Computed values

Crystal, Case, Method, Remark, Diffusion activation energy E_D [eV]
an extra Cl atom in amorphous Ta50Si20N30, "mean over cells, without zero-point energy", DFT-r2SCAN, "not checked against measurements; a site's energy may be too low, if the glass itself settled; a most stable site has a host atom moved to another place, and a lower one may have been missed; a lower path may have been missed; the glass itself settled at a site, which makes this unsure; the chain of hops may not join up in DFT; for H in metallic glasses such barriers are mostly above the measured ones; a learned potential made the glass", 4.13
one additional C atom incorporated in an amorphous W4N matrix, "ensemble average over cells, no zero-point contribution", RPBE on rescaled r2SCAN geometries, "not checked against measurements; the glass itself settled at a site, which makes this unsure; a cell of the glass isn't fully settled; the settled glass's own saddles weren't calculated, which makes the barrier unsure; a most stable site has a host atom moved to another place, and a lower one may have been missed; for H in metallic glasses such barriers are mostly above the measured ones; a learned potential made the glass", 2.26
one additional Ar atom incorporated in an amorphous WN matrix, "ensemble average over cells, no zero-point contribution", PBEsol on rescaled r2SCAN geometries, "not checked against measurements; a most stable site has a host atom moved to another place, and a lower one may have been missed; leaves out a cell with no converged saddle; for H in metallic glasses such barriers are mostly above the measured ones; a learned potential made the glass", 4.68
one additional Ar atom incorporated in an amorphous Ti35Al15N50 matrix, "ensemble average over cells, no zero-point contribution", RPBE on rescaled r2SCAN geometries, "not checked against measurements; a site's energy may be too low, if the glass itself settled; a cell of the glass isn't fully settled; the settled glass's own saddles weren't calculated, which makes the barrier unsure; a most stable site has a host atom moved to another place, and a lower one may have been missed; an unconverged hop may be higher; the glass itself settled at a site, which makes this unsure; for H in metallic glasses such barriers are mostly above the measured ones; a learned potential made the glass", 4.56
one additional S atom incorporated in an amorphous WSi2 matrix, "ensemble average over cells, no zero-point contribution", DFT-r2SCAN, "not checked against measurements; a most stable site has a host atom moved to another place, and a lower one may have been missed; for H in metallic glasses such barriers are mostly above the measured ones; a learned potential made the glass", 3.34
one additional C atom incorporated in an amorphous TaC matrix, "ensemble average over cells, no zero-point contribution", PBEsol on rescaled r2SCAN geometries, "not checked against measurements; the glass itself settled at a site, which makes this unsure; a cell of the glass isn't fully settled; the settled glass's own saddles weren't calculated, which makes the barrier unsure; a most stable site has a host atom moved to another place, and a lower one may have been missed; the chain of hops may not join up in DFT; exchange with the host's own atoms wasn't searched, and may be easier; for H in metallic glasses such barriers are mostly above the measured ones; a learned potential made the glass", 3.11
one additional B atom incorporated in an amorphous Ta4N5 matrix, "in one cell, at the highest saddle of the easiest endless path, with nearby atoms N 1.44, N 1.46, Ta 2.36, Ta 2.39, Ta 2.41, Ta 2.62, Ta 2.77 Å away, without zero-point energy", RPBE on rescaled r2SCAN geometries, "not checked against measurements; a most stable site has a host atom moved to another place, and a lower one may have been missed; the chain of hops may not join up in DFT; for H in metallic glasses such barriers are mostly above the measured ones; a learned potential made the glass", 3.01
an extra Cl atom in amorphous Ir45Ta55, "in one cell, at the highest saddle of the easiest endless path, with nearby atoms Ta 2.33, Ta 2.36, Ta 2.38, Ta 2.46, Ir 2.51 Å away, without zero-point energy", DFT-r2SCAN, "not checked against measurements; the glass itself settled at a site, which makes this unsure; a most stable site has a host atom moved to another place, and a lower one may have been missed; an unconverged hop may be higher; for H in metallic glasses such barriers are mostly above the measured ones; a learned potential made the glass", 3.42
an extra B atom in amorphous W2N, "in one cell, at the highest saddle of the easiest endless path, with nearby atoms W 1.99, W 2.09, W 2.16, W 2.21 Å away, without zero-point energy", DFT-r2SCAN, "not checked against measurements; the glass itself settled at a site, which makes this unsure; a most stable site has a host atom moved to another place, and a lower one may have been missed; for H in metallic glasses such barriers are mostly above the measured ones; a learned potential made the glass", 3.43
one additional He atom incorporated in an amorphous Ti35Si22N43 matrix, "in one cell, at the highest saddle of the easiest endless path, with nearby atoms N 1.99, Ti 1.99, N 2.03, Ti 2.30, Ti 2.43 Å away, without zero-point energy", PBEsol on rescaled r2SCAN geometries, "not checked against measurements; the glass itself settled at a site, which makes this unsure; a most stable site has a host atom moved to another place, and a lower one may have been missed; for H in metallic glasses such barriers are mostly above the measured ones; a learned potential made the glass", 2.01
one additional Ar atom incorporated in an amorphous Ta4N5 matrix, "ensemble average over cells, no zero-point contribution", RPBE on rescaled r2SCAN geometries, "not checked against measurements; a cell of the glass isn't fully settled; the settled glass's own saddles weren't calculated, which makes the barrier unsure; a most stable site has a host atom moved to another place, and a lower one may have been missed; leaves out a cell with no converged saddle; for H in metallic glasses such barriers are mostly above the measured ones; a learned potential made the glass", 4.83